DFT results

When a Hf atom (in C4H12HfN2; bonded to 2 N, and to 3 O of the surface) of the adsorbed product of the step Hf(NMe2)3* → Hf(NMe2)2* + NMe2* (earlier: Hf(NMe2)4 dissociates at its bond to NMe2) on pristine monoclinic HfO2(-111) (coverage 0.76 per nm²) is calculated with PBEsol ΔSCF on r2SCAN+rVV10 geometries (remark: not checked against measurements; the product may have lower forms; less sure for a transition metal in a compound), the change in hafnium 4f7/2 binding energy from Hf bound to 4 N in tetrakis(dimethylamino)hafnium gas is 0.62 eV.